DFT results

Task: estimate the r²SCAN+rVV10 result for magnesium cluster containing 6 atoms, supported on iridium(111) (unreacted with the surface) (remark: this method missed its lab check).
Answer: energy of the heaped or upright form less the flat-lying form 1.37 eV

Task: estimate the DD-PBE0 on HSE06 geometries result for the point defect Zn_Ge in argutite (GeO₂) (charge +1, spin 3/2, about C2h symmetry, nucleus: Zn with 6 O at 1.95 to 2.06 Å, part of the defect, 2.06 Å from the atom with the most spin) (remark: the isotropic part lacks core polarization).
Answer: isotropic ⁶⁷Zn hyperfine coupling a -28.2 MHz and axial ⁶⁷Zn hyperfine coupling b (A∥ = a + 2b) -7.48 MHz

Q: What does PBEsol with a finer k-mesh on r²SCAN+rVV10 geometries give for a shorted capacitor of polar (Pca21) Hf0.5Zr0.5O2 (001) between W(110) electrodes (8 cation planes thick, ordered alloy, bcc W strained to fit the film, single domain, polarization counted from cubic fluorite, with Ge in place of all the outermost cations at its top interface, polarized away from the top interface) (remark: the same calculation in HSE06 missed its lab check; an interface reacted)?
A: The electron barrier (interface that the polarization points away from) is 2.41 eV, the electron barrier (interface that the polarization points toward) is 1.77 eV, the hole barrier (interface that the polarization points away from) is 1.66 eV and the hole barrier (interface that the polarization points toward) is 2.31 eV.

Q: What does ωB97M-V/SMD//B3LYP-D4 give for the intermediate in the aqueous oxidation of the Si-As bond of SiF3-AsH2 (a cluster model of arsenic-doped silicon) by peracetic acid (3 further explicit waters, etchant at 1 mol/L, multistep oxidation; at this point: adduct)?
A: The Si-As Wiberg bond order (bond to the leaving group) is 0.88, the intrinsic atomic orbital charge on the central Si is 1.71 e, the intrinsic atomic orbital charge on the leaving As is -0.14 e and the Si-O Wiberg bond order (new bond) is 0.49.

Task: estimate the HSE06-D3(BJ)//r²SCAN+rVV10 result for the reaction Al(THF)* + 3 F* → Al vacancy + AlF3(THF)(g) at a top Al atom (originally bonded to 6 F) on six-coordinate site of α-AlF₃(01-12) (1.92 nm² cell) (remark: not checked against measurements; a state may be metastable).
Answer: desorption energy of the etch product 5.27 eV

Q: What does GGA-PBEsol give for the band of the C-H stretch of CH bonded to two C and Ru (4 modes per cell) at the reacting site before the step O-Ru(EtCp)* + N2H4 → O-Ru(NHNH2)* + EtCpH (earlier: Ru(EtCp)(dmpd) binds at O-H and loses dmpd as Hdmpd; dmpd = 2,4-dimethylpentadienyl) on α-cristobalite SiO₂(101) surface with 4.9 single silanol groups per nm² (1.6 nm² cell) (remark: another conformer than in r2SCAN+rVV10)?
A: The mean length of the stretching bonds is 1.092 Å.

Task: estimate the HISS result for the point defect Wᵢ in baddeleyite-type HfO₂ (net spin 0 μB at charge +6 and 1 μB at charge +5) (remark: an unsure charge correction; the host also self-traps holes; such barriers missed their lab check, and real ones can be far lower).
Answer: classical capture barrier from the configuration-coordinate curves (hole capture at charge +5) 0.02 eV and Marcus capture barrier (hole capture at charge +5) 0.02 eV

Q: What does PBEsol ΔSCF on r²SCAN+rVV10 geometries give for a C atom (in C4H10Ga; bonded to 2 H, C and Ga; C-C 1.54 Å, C-Ga 1.97 Å) of the adsorbed product of the step O-H* + GaEt3 → O-GaEt2* + C2H6 on hydroxylated β-Ga₂O₃(010) (5.8 terminal OH/nm², 5.8 bridging OH/nm²) (coverage 0.73 per nm²) (remark: not checked against measurements; the product may have lower forms)?
A: The core-level C 1s binding-energy shift (relative to C bonded to 2 H, C and Ga in gaseous GaEt3) is -1.09 eV.